A (101) thin film of Nb$_4$CrSi$_3$ (around 9 Å in thickness) was studied in WC, where its mean density of states in a window of roughly ±0.2 eV centred on E$_F$ equals 0.665 states/eV per atom. A neutral vacancy on the Mn sublattice (V$_\text{Mn}$) in HMnCl$_3$ (P$\bar{1}$) (30-atom host supercell) was studied in rVV10 (remark: not the ground state), where its total magnetic moment per cell equals 23 Bohr magnetons and its highest spin moment of any atom equals 4.370 Bohr magnetons. Within r²SCAN+rVV10, a (010)-oriented surface of cobalt phosphosulfide (Pmn2$_1$) (film thickness 13.1 Å) is found to have a surface energy γ of 1.91 J/m2. As at the Te position (As$_\text{Te}$) (site 1 of 4) in Sn$_3$Ge$_4$S$_3$Te$_4$ (Cm) (25% As doping) was studied in r²SCAN+rVV10, where its computed electronic gap between occupied and empty levels equals 0.000 eV. Mn$_2$Fe$_3$ (C2/m) was studied in LDA (remark: doubtful: it includes the strain energy of another functional's geometry), where its formation energy from the elements equals 0.07 eV/atom. Within mBEEF, a (100)-oriented surface of FePt$_4$Ni$_4$ (I4/mmm) (film thickness 7.8 Å) is found to have a magnetization M of 0.90 μB/atom. Within EAM (force field), AgCu$_2$Al$_4$ (R$\bar{3}$m) is found to have a softest optical mode frequency at q = 0 (negative if unstable) of 51.58 cm⁻¹. A (001)-oriented surface of PdCuSn (I4/mmm) (film thickness 6.8 Å) was studied in HSE06 (remark: doubtful), where its mean density of states in a window of roughly ±0.2 eV centred on E$_F$ equals 0.388 states/eV per atom. Within r²SCAN+rVV10, TaTiCoRu$_5$ (Pm) (remark: doubtful: it includes the strain energy of another functional's geometry) is found to have an enthalpy of mixing ΔH$_{mix}$ from the Pmm2 end members TaTiCo$_6$ and TaTiRu$_6$ of 38.14 meV atom⁻¹. Pd at the Ir position (Pd$_\text{Ir}$) in HfIrCu$_4$ (F$\bar{4}$3m) (1 out of 4) was studied in r2SCAN, where its substitution energy E$_{sub}$ equals -0.29 eV. Sn at the vanadium position (Sn$_\text{V}$) in V$_4$AlSe$_8$ (F$\bar{4}$3m) (1 out of 8) was studied in HSE06 (remark: doubtful: it includes the strain energy of another functional's geometry), where its substitution energy E$_{sub}$ equals -0.02 eV. Within mBEEF, Ag at the Zn position (Ag$_\text{Zn}$) (site 1 of 2) in La$_4$Zn$_3$Si$_5$ (P$\bar{6}$m2) (1 out of 9) is found to have a mean density of states in a window of roughly ±0.4 eV centred on E$_F$ of 0.438 states/eV per atom. Within PBEsol, Hf$_2$Ni$_2$Au (P4/mbm) is found to have a formation energy from the elements of -0.61 eV/atom. In2SnSiO6 (P31m) was studied in HLE16, where its average ε$_∞$ equals 3.401, its optical absorption threshold at 10 per micron equals 3.681 eV, its power reflection coefficient at 589 nm equals 10.34 %, its RI at 589 nm equals 1.948, its imaginary part of the refractive index at 589 nm equals 0.000 and its RI at 193 nm equals 1.782. I at the Se position (I$_\text{Se}$) (3-fold site) in CuBSe$_2$ (C2/m) (1 out of 16) was studied in r2SCAN, where its substitution energy E$_{sub}$ equals 0.42 eV. Ta$_4$Al$_2$CN (P$\bar{3}$m1) was studied in PBEsol, where its volume per atom equals 13.8 Å³/atom. Within PBEsol, a (110)-oriented surface of Zr$_2$FePd (P4/mmm) (film thickness 9.0 Å) is found to have a vacuum work function of 3.91 eV. Within PBEsol, Sc$_2$LiGa$_2$ (P4/mbm) is found to have a volume per atom of 18.7 Å³/atom. CdZn$_2$Te$_3$ (Cmc2$_1$) was studied in r2SCAN, where its volume per atom equals 30.6 Å³/atom. ordered In$_{0.2}$Al$_{0.8}$Sb (I$\bar{4}$m2) was studied in HSE06, where its formation energy from the elements equals -0.27 eV/atom. Within r2SCAN, ordered Sn$_{0.125}$Ge$_{0.25}$Si$_{0.625}$ (P1) is found to have a lattice parameter along the a axis of 10.54 Å, a unit cell dimension b of 10.55 Å and a cell length c of 11.27 Å. Within PBEsol, a neutral Sc vacancy in ScAu4Zn2Al (R-3m) (32-atom cell) is found to have a mean density of states in a window of roughly ±0.4 eV centred on E$_F$ of 0.350 states/eV per atom. A (100)-oriented surface of BaGa$_2$Ge$_2$ (I4/mmm) (film thickness 8.9 Å) was studied in HSE12s, where its vacuum work function equals 3.84 eV. A (001)-oriented surface of V$_2$Al$_3$ (P4$_1$32) (film thickness 10.0 Å) was studied in HSE06, where its mean density of states in a window of roughly ±0.2 eV centred on E$_F$ equals 0.404 states/eV per atom. Within PBEsol+U, ScInCrF$_6$ (C2) is found to have a magnetization M of 0.44 μB/atom. Ni substituting for Pd (next to 2 Cr, 8 Pd and 2 Zn) in CrPd6Zn (Pmmm) (1 in 24) was studied in MACE-MPA-0 (machine-learned potential), where its substitution energy E$_{sub}$ equals 0.27 eV. A neutral Ni-on-Zn antisite (Ni$_\text{Zn}$) in Zr$_3$Ir$_2$NiZn$_2$Ga (Cm) (27-atom cell, chemical potentials of the pure elements) was studied in r2SCAN, where its formation energy E$_f$ equals 0.68 eV. Within HSE06, a (010)-oriented surface of NbW (Cmmm) (film thickness 4.5 Å) is found to have a vacuum work function of 4.66 eV. Co2PtNi9 (P-3m1) was studied in r2SCAN, where its magnetization M equals 0.91 μB/atom. Hf at the vanadium position (Hf$_\text{V}$) in V$_2$MoSi (P4$_2$/mmc) (1 out of 16) was studied in HSE06 (remark: doubtful: the average over energy may be far from the value at the Fermi level itself, and can even change the other way), where its mean density of states in a window of roughly ±0.4 eV centred on E$_F$ equals 0.550 states/eV per atom. Within HSE06, vanadium at the Zn position in B1 zinc oxide (12.5% V doping) (remark: doubtful: the cell may not be fully relaxed) is found to have a computed largest energy gap near the Fermi level of 2.199 eV and a computed electronic gap between occupied and empty levels of 0.487 eV. Experimentally, undoped ZnO (hexagonal, P63mc) has a band gap of 3.3 eV. Within PBEsol, Cu at the Ca position (Cu$_\text{Ca}$) in tricalcium uranate (R$\bar{3}$) (1 out of 12) is found to have a lattice parameter along the a axis of 9.570 Å, a cell length c of 11.31 Å and a volumetric strain based on volume per atom of -0.741 %.